Simulation summary

Within r2SCAN, hexagonal Th$_5$Be$_4$Ga$_2$Ge$_2$Si$_3$(0001) surface (P$\bar{6}$m2, hexagonal) (remark: on (0001), next to Ga and Ge) is found to have a dissociative adsorption barrier of gas-phase H$_2$ (r2SCAN) of 1.45 eV and an E$_{TS}$(H$_2$ dissociation, r²SCAN) of 1.45 eV.

Ba3Ni2PdO9 (P63/mmc) was studied in r2SCAN+U, where its net magnetization equals 0.00 Bohr magnetons per atom.

When La2O3 (hexagonal, P-3m1) is measured, the linear thermal expansion coefficient is 11.9 10⁻⁶/K. cubic La$_2$O$_3$ was studied in r2SCAN, where its r2SCAN full-QHA average linear CTE at 300 K equals 7.8 ppm/°C and its absolute ratio of negative- to positive-Grüneisen mode contributions to thermal expansion at 300 K, calculated with r²SCAN equals 4 %.

The (11$\bar{2}$1) surface plane of hexagonal sodium molybdenum arsenide (NaMoAs$_2$) (P$\bar{6}$m2, hexagonal) was studied in r2SCAN+rVV10, where its surface energy γ equals 0.71 J/m^2.